Computed values

Q: What does r2SCAN+rVV10 give for the reaction O-H* + InMe2(dmp) → O-InMe2* + NMe2Pr (first ligand exchange; dmp = 3-dimethylaminopropyl) on hydroxylated bixbyite In$_{2}$O$_{3}$(111) with 3.4×10¹⁴ cm⁻² bridging OH groups (cell cross-section 1.78 nm² parallel to the surface) (remark: this method missed its lab check on barriers; a higher saddle may lie on the way; the path ends above the lowest product, and the step's own rise may be far lower)?
A: The overall barrier (largest rise from any state to a later one, desorption included) is 0.84 eV.

Task: estimate the r2SCAN result for a Be interstitial defect neighboring substitutional As on the N site in gallium mononitride (charge +2, Cs symmetry, local vibrational mode: the 3rd highest of 7, mostly of atoms other than the defect's Be, in a phonon gap).
Answer: share of the mode's kinetic energy (on an N 1.71 Å from the defect's Be, the highest in share of 3 such) 0.37, share of the mode's kinetic energy (on an N 1.71 Å from the defect's Be, the 2nd highest in share of 3 such) 0.35 and share of the mode's kinetic energy (on an N 1.71 Å from the defect's Be, the 3rd highest in share of 3 such) 0.15

Q: What does r2SCAN give for an O atom (bonded to 4 In; 2.96 Å from the defect) at an O vacancy holding one H (charge +1; as H on metal; the missing O was bonded to 2 In and 2 Zn; nearest metals Zn at 2.2 Å, Zn at 2.3 Å, In at 2.3 Å, In at 2.6 Å and In at 3.0 Å) in amorphous InZnO_x (In/Zn = 2/1) (remark: such values missed their lab check; a learned potential made the glass; the sign means little, as η is near 1)?
A: The quadrupole coupling C_Q of ¹⁷O is -1.73 MHz and the field-gradient asymmetry η is 0.97.

Task: estimate the r2SCAN result for an O atom (bonded to 3 In and 1 Zn; 2.67 Å from the defect) at interstitial H (charge +1; as a hydroxyl; nearest metals Ga at 2.3 Å, In at 2.6 Å, In at 2.8 Å, Ga at 3.1 Å and In at 3.2 Å) in amorphous In-Ga-Zn oxide (In:Ga:Zn = 2:1:1) (remark: such values missed their lab check; a learned potential made the glass; includes a lasting rearrangement of the glass).
Answer: quadrupole coupling C_Q of ¹⁷O -1.93 MHz and field-gradient asymmetry η 0.36

Task: estimate the RPBE//rev-vdW-DF2 result for the reaction Ni(CH2CHCH2)2* → Ni(CH2CHCH2)(CH2CHCH)* + H* on Ni/Si-terminated NiSi(111) precovered with 2.6 Si per nm² (1.16 nm² cell) (remark: the barrier may be too low, as DFT didn't follow the whole path).
Answer: activation barrier from the adsorbed reactant 1.32 eV and energy of the transition state relative to the gas-phase reactant 0.89 eV

Q: What does LAK on r2SCAN geometries give for a Ga atom (neighbours O at 1.86, 1.91, 2.10 and 2.22 Å; H at 1.55 Å; nearest metal Ga at 2.90 Å; 1.55 Å from the defect) at an O vacancy holding two H (charge +2; as one H on metal and a hydroxyl; the missing O was bonded to 2 In and 1 Ga; nearest metals Ga at 1.9 Å, In at 2.7 Å, Ga at 3.0 Å, Ga at 3.2 Å and In at 3.4 Å) in amorphous InGaO_x (In/Ga = 1/2) (remark: such values missed their lab check; a learned potential made the glass)?
A: The quadrupole coupling C_Q of ⁷¹Ga is -37.5 MHz and the field-gradient asymmetry η is 0.56.

Task: estimate the PBEsol on HSE06 geometries result for substitutional Ti on the Mg site neighboring substitutional F on the O site in magnesium monoxide (charge +1, spin 1, about C4v symmetry, nucleus: Ti with 5 O at 2.13 to 2.16 Å and 1 F at 2.24 Å, part of the defect and with the most spin).
Answer: net spin on the atom (in its Voronoi cell) 1.609 electrons

Task: estimate the PBEsol on r2SCAN geometries result for a Ga interstitial defect in Ta$_{4}$N$_{5}$ (I4/m, #87) (remark: not checked against measurements).
Answer: solution energy (against bulk Ga) 2.81 eV

Task: estimate the r2SCAN result for an In atom (neighbours O at 2.08, 2.09, 2.11, 2.12 and 2.30 Å; nearest metal Zn at 3.08 Å; 4.62 Å from the defect) at an O vacancy holding one H (charge 0; as H on metal; the missing O was bonded to 1 In, 1 Ga and 1 Zn; nearest metals Ga at 1.7 Å, Zn at 2.2 Å, In at 2.3 Å, Ga at 2.8 Å and Ga at 3.3 Å) in low-density a-InGaZnO$_{4}$ (ρ = 5.53 g/cm³) (remark: not checked against measurements; a learned potential made the glass; it may ionize in a larger cell; this method's Ga and In couplings were 30 to 70% too small in two measured radicals; the isotropic part lacks core polarization; this form is never the stable one in HSE06).
Answer: isotropic ¹¹⁵In hyperfine coupling 203 MHz, principal ¹¹⁵In hyperfine value (smallest in size) 202 MHz, principal ¹¹⁵In hyperfine value (middle in size) 203 MHz and principal ¹¹⁵In hyperfine value (largest in size) 205 MHz

Q: What does G0W0@ωB97X-D3(BJ)//ωB97X-D3(BJ) give for gaseous MoO2(OMe) (name: methoxodioxomolybdenum) (remark: not checked against measurements)?
A: The binding energy of occupied level 13 (counted from the highest, with levels of like energy grouped) is 28.0 eV, the binding energy of occupied level 14 (counted from the highest, with levels of like energy grouped) is 28.4 eV and the binding energy of occupied level 15 (counted from the highest, with levels of like energy grouped) is 31.4 eV.

Task: estimate the harmonic transition-state theory on r2SCAN+rVV10//rev-vdW-DF2 result for RhCl(PF3)2* dissociation into RhCl(PF3)* and PF3* on Rh(211) (remark: the same calculation in rev-vdW-DF2 missed its lab check on barriers; it probably has a faster way to split; no saddle, as the path falls straight to the products; the slab's lower magnetic state isn't used).
Answer: log10 of the backward rate constant in s⁻¹ (300 °C, per site at unit coverages) 7.1 and log10 of the reaction probability per collision from the gas (300 °C) 0.0

Q: What does RPBE on r2SCAN+rVV10 geometries give for an MFM capacitor at 0 V (ferroelectric: Pca21 Hf$_{0.5}$Zr$_{0.5}$O$_{2}$ (111), both electrodes: Ir (111)) (6 cation planes thick, ordered alloy, fcc Ir strained to fit the film, abrupt single-domain model, polarization counted from cubic fluorite, with 1/2 O removed and 1/2 N added for each outermost cation at its top interface, polarized away from the top interface) (remark: not checked against measurements)?
A: The shift of the top interface's electron barrier from the stoichiometric interface's is -0.14 eV.